We ran DFT-r2SCAN on Li2CuAs (P63/mmc) and found that its formation enthalpy is -0.6 eV atom⁻¹.

When MnCoAl2 (P4/mmm) (double counting: fixed, kelvin: 600) is calculated with r²SCAN+DMFT at 600 K with a fixed double counting, the minimum of the magnetic-ion character at the VBM and at the CBM (DMFT, 0 if gapless or if the gap is set by a wide band) is 0.00 %.

We ran DFT-PBEsol on the (10-1) facet of Zr4Co2In5 (P2/m) (non-spin-polarized) and found that its WF is 4.5 eV.

When Ta4Ga2N (Pbam) is calculated with DFT-r2SCAN, the modulus of rigidity is 113 GPa and the Young's modulus is 288 GPa.

We ran r²SCAN+rVV10 on the (001) facet of Ca3CuAg (P21/m) and found that its WF is 2.8 eV.

We ran r²SCAN+rVV10 on Cu4SiP8 (I41/a) and found that its bulk modulus is 101 GPa.

When the (011) facet of Ba8Ca8Mo7SeF56 (P1) is calculated with r²SCAN+U (remark: perhaps lowered by a distortion), the surface energy is 0.4 J/m².

We ran DFT-r2SCAN on Cu2HgSiTe2Se2 (P1) and found that its modulus of rigidity is 23 GPa and its Young's modulus is 62 GPa.